Q: What does LAK on r2SCAN+rVV10 geometries give for HfS$_{2}$ (P-3m1) with Nb replacing 11.1% of the Hf atoms, i.e. 1.7×10²¹ Nb atoms per cm³ (bulk layered crystal, periodic array of neutral dopants, at the undoped r2SCAN+rVV10 lattice, no spin-orbit coupling) (remark: not checked against measurements; its carriers are neither clearly free nor bound)?
A: The theoretical mean position of the lowest majority-spin Nb d level in the band gap above the VBM is 1.07 eV, the theoretical bottom of the lowest majority-spin Nb d level in the gap (above the valence band edge) is 0.87 eV, the theoretical upper edge of the lowest majority-spin Nb d impurity band in the gap above the valence band edge is 1.30 eV, the filling of the lowest in-gap Nb d level (majority spin) is 49 % and the share on Nb of the lowest majority-spin Nb d level in the gap is 63 %.